First-principles data

1. bixbyite In₂O₃, vacancy on the In sublattice (VIn), charge +2, spin 3/2, on the In site with 6 O at a mean 2.19 Å, about C2 symmetry, nucleus: In with 6 O at 2.15 to 2.24 Å, 4.79 Å from the atom with the most spin: PBEsol on HSE06 geometries (remark: a lower, rearranged state exists; the state is in doubt; the ground state is unsure; not a gapped ground state in this method; the isotropic part lacks core polarization) ¹¹⁵In isotropic hyperfine constant -11.2 MHz, axial hyperfine parameter b for indium-115 (with A∥ = a + 2b) -0.26 MHz